Calculations on SrSn2Br6·5H2O (C2/c) with r²SCAN+rVV10 yield an electron density of states mass of 4.5 m_e, an effective density of conduction states at 300 K of 2.4e+20 per cm³, a distance to the next conduction band of 0.07 eV, a hole mass of 4.0 m_e, a hole density of states mass of 5.7 m_e and an effective density of valence states at 300 K of 3.4e+20 per cm³. Calculations on LuTiO3I (C2/m) with r²SCAN+rVV10 yield a mean electron effective mass of 7.40 electron masses.